Computed values

crystal	symmetry	system	theory	remark	result
tetragonal MgF2	-	Sb atom occupying a Mg lattice site (SbMg)	r²SCAN	-	unpaired-spin count for q = -3 0.0; Sb local moment for q = +2 (PAW sphere) 0.35 μB; Sb local moment for q = 0 (PAW sphere) 0.40 μB; Sb local moment for q = -2 (PAW sphere) 0.36 μB
4H-SiC	P63mc	P–vacancy complex (PC–VC), 4H polytype, charge 0, spin 1/2, on the hexagonal site of C and the quasi-cubic site of C, about Cs symmetry, nucleus: Si with 3 C at 1.90 to 1.92 Å, with the most spin, mean of 2 alike	r2SCAN on HSE06 geometries	this charge is never the stable one	Voronoi spin population of the atom 0.227 electrons